| Compound | System | Theory | Remark | Lower bound on log10 of the oxidized Cu:SiO2 uptake-rate ratio at 250 °C | Lower bound on log10 of the oxidized Cu:SiO2 uptake-rate ratio at 350 °C | Upper estimate of the log10 relative uptake rate, surface-oxidized Cu versus SiO2, at 250 °C | Upper estimate of the log10 relative uptake rate, surface-oxidized Cu versus SiO2, at 350 °C |
|---|---|---|---|---|---|---|---|
| natively oxidized Cu (modeled by Cu2O(100), 5.6 μ-OH/nm²) vs amorphous SiO2 (4.1 OH/nm²) | initial uptake of tricarbonyl(trimethylenemethane)ruthenium after the inhibitor aniline (100 Pa; a full layer wherever it stays), precursor at 10 Pa | transition-state theory on rev-vdW-DF2//r2SCAN+rVV10 (no better than guessing on published processes) | this method missed its lab check on sticking probabilities; first steps on ideal surfaces, not a film's selectivity; one patch of a glass that a learned potential made; the limits are for a further step that takes 1 s or no time; the reference surface relaxed to a lower form; the slab has a lower form; this approach missed its lab check on selectivity; uptake on oxidised Cu may be too low | -34.6 | -28.9 | -32.2 | -24.9 |